V2O5 (vanadium oxide) (Cmcm, #63) was studied in r2SCAN and r2SCAN+rVV10, where its electronic contribution to the dielectric constant equals 4.33, its ionic dielectric constant equals 8.07, its refractive index n equals 2.08, its birefringence Δn equals 0.561, its sub-bandgap reflectance equals 0.123 and its electronic polarizability equals 12.3 Å³ per formula unit. When V2O5 (Pmmn) is measured, the electronic permittivity is 4 and the refractive index is 2.42. Electrons in K3PtH5 (P4/mbm) was studied in r2SCAN + SOC, where its Seebeck coefficient at 900 K and a carrier concentration of 1e+18 cm⁻³ equals -754 μV/K, its Seebeck coefficient at 900 K and a carrier concentration of 1e+19 cm⁻³ equals -555 μV/K, its Seebeck coefficient at 900 K and a carrier concentration of 1e+20 cm⁻³ equals -357 μV/K and its Seebeck coefficient at 900 K and a carrier concentration of 1e+21 cm⁻³ equals -160 μV/K. Within r2SCAN meta-GGA, CsCr5Se8 (cesium chromium selenide) (C2/m, #12) is found to have a vibrational contribution to the free energy at 50 K of 31 meV per atom, a vibrational contribution to the free energy at 100 K of 27 meV per atom, a vibrational contribution to the free energy at 200 K of 7 meV per atom, a vibrational contribution to the free energy at 298 K of -23 meV per atom, a vibrational contribution to the free energy at 600 K of -158 meV per atom and a vibrational contribution to the free energy at 1000 K of -396 meV per atom. Ba2MgAs2 (barium magnesium arsenide) (Cmc21, #36) was studied in r2SCAN+rVV10 and r2SCAN, where its C44 equals 20.7 GPa, its C55 equals 30.8 GPa and its C66 equals 29.0 GPa. Mg6Se5S (C2/m, #12) was studied in r2SCAN meta-GGA, where its percent change in lattice parameter a per 1% change in volume equals 0.33, its per cent change in b-axis length for a unit-cell volume change of 1 per cent equals 0.34 and its Δc/c (%) per 1% ΔV/V equals 0.33. Sr2NiSbO6 (I4/m) was studied in r2SCAN+U (remark: may be too low, without LO-TO splitting), where its upper limit of the phonon spectrum equals 737 cm-1. BeAs2 (P21/c) (at 600 K) was studied in r2SCAN meta-GGA, where its 50% thermal conductivity accumulation frequency equals 57 cm-1 and its 90% thermal conductivity accumulation frequency equals 124 cm-1. Within r2SCAN + SOC, electrons in Cs2PdH4 (P42/mnm) is found to have a Seebeck coefficient at 300 K and a carrier concentration of 1e+18 cm⁻³ of -557 μV/K, a Seebeck coefficient at 300 K and a carrier concentration of 1e+19 cm⁻³ of -361 μV/K, a Seebeck coefficient at 300 K and a carrier concentration of 1e+20 cm⁻³ of -179 μV/K and a Seebeck coefficient at 300 K and a carrier concentration of 1e+21 cm⁻³ of -66 μV/K.